* ordered Sr₀.₂Ca₀.₈Se [C2/m]: r2SCAN and r2SCAN+rVV10 static relative permittivity 10.8